{"compound": "ordered RbLiSe₀.₅Te₀.₅", "space_group": "P4mm", "method": "mBJ", "electron effective mass m* [mₑ]": 0.35}
{"compound": "Mg4CdTe5", "space_group": "I-4m2", "method": "r²SCAN", "electron effective mass m* [mₑ]": 0.19}
{"compound": "ordered RbIn₀.₅Ga₀.₅S₂", "space_group": "P2/m", "method": "optPBE-vdW", "electron effective mass m* [mₑ]": 0.23}
{"compound": "Au₂InLaO₄", "space_group": "P3̄m1", "method": "PBEsol", "remark": "doubtful: the gap is so narrow that the bands may be inverted", "electron effective mass m* [mₑ]": 0.39}
{"compound": "In₃O₈ScSr₂", "space_group": "Cm", "method": "PBEsol", "electron effective mass m* [mₑ]": 0.33}
{"compound": "GeLi₂S₃SeTh", "space_group": "Pm", "method": "revTPSS", "electron effective mass m* [mₑ]": 0.77}
{"compound": "ClCsO₂", "space_group": "C2/c", "method": "GAM", "electron effective mass m* [mₑ]": 1.80}
{"compound": "In₂LaO₆Y", "space_group": "Pmn2₁", "method": "vdW-DF3-opt2", "electron effective mass m* [mₑ]": 0.41}
{"compound": "LuBiO2I2", "space_group": "P4mm", "method": "optB88-vdW", "electron effective mass m* [mₑ]": 0.24}
{"compound": "AlNaSe₄Sn", "space_group": "I4̄", "method": "MS1", "electron effective mass m* [mₑ]": 0.41}
{"compound": "NaAuAl2Se4", "space_group": "I-4", "method": "PBEsol+D4", "electron effective mass m* [mₑ]": 0.14}
{"compound": "CaMgSi", "space_group": "F4̄3m", "method": "LDA", "electron effective mass m* [mₑ]": 0.36}
{"compound": "MoN₃Y", "space_group": "P2₁/m", "method": "TASK", "electron effective mass m* [mₑ]": 0.78}
{"compound": "Cs2HfBrI5", "space_group": "I4mm", "method": "TASK", "remark": "doubtful", "electron effective mass m* [mₑ]": 1.45}
{"compound": "AgBi₂O₆P", "space_group": "P2/m", "method": "PBEsol+D3(BJ)", "remark": "doubtful: the gap is so narrow that the bands may be inverted", "electron effective mass m* [mₑ]": 1.74}
{"compound": "Cl₆CsIn₂Y", "space_group": "R3", "method": "PBEsol", "electron effective mass m* [mₑ]": 1.20}
{"compound": "As₈Ca₅", "space_group": "C2/m", "method": "PBEsol", "electron effective mass m* [mₑ]": 0.37}
{"compound": "KAlS3", "space_group": "Cmc21", "method": "r²SCAN", "electron effective mass m* [mₑ]": 0.80}
{"compound": "AgInP₂SSe₅", "space_group": "P1", "method": "BEEF-vdW", "electron effective mass m* [mₑ]": 0.24}
{"compound": "ordered In₀.₂₅Al₀.₇₅P₀.₇₅Sb₀.₂₅", "space_group": "P3m1", "method": "r²SCAN", "remark": "doubtful", "electron effective mass m* [mₑ]": 0.35}
{"compound": "AsCo₂O₈P", "space_group": "P1̄", "method": "rVV10", "electron effective mass m* [mₑ]": 1.05}
{"compound": "AlNbO₄", "space_group": "F4̄3m", "method": "BLYP", "electron effective mass m* [mₑ]": 2.71}
{"compound": "AlCa₂O₆Ta", "space_group": "Fm3̄m", "method": "r²SCAN", "electron effective mass m* [mₑ]": 0.79}
{"compound": "PbCd4Se5", "space_group": "Imm2", "method": "r²SCAN", "electron effective mass m* [mₑ]": 0.65}
{"compound": "ordered SrLaNa₀.₅Li₀.₅SSe₂", "space_group": "Amm2", "method": "MS0", "electron effective mass m* [mₑ]": 0.59}
{"compound": "Cs3KTe2", "space_group": "P-4m2", "method": "r²SCAN", "electron effective mass m* [mₑ]": 0.33}
{"compound": "SSe₂Y₂", "space_group": "Immm", "method": "r²SCAN", "electron effective mass m* [mₑ]": 0.45}
{"compound": "HfK₂O₆W", "space_group": "Fm3̄m", "method": "WC", "remark": "doubtful", "electron effective mass m* [mₑ]": 0.46}
{"compound": "HgP₂", "space_group": "Pna2₁", "method": "r2SCAN+D4+SOC", "electron effective mass m* [mₑ]": 0.59}
{"compound": "Cl₆HgNa₂Sn", "space_group": "R3", "method": "HSE06", "electron effective mass m* [mₑ]": 0.71}
{"compound": "MgO₆SiY₂", "space_group": "I4/m", "method": "r²SCAN", "electron effective mass m* [mₑ]": 0.65}
{"compound": "ordered MgYCuAs₁.₅P₀.₅", "space_group": "Cm", "method": "HSE06", "remark": "doubtful", "electron effective mass m* [mₑ]": 0.50}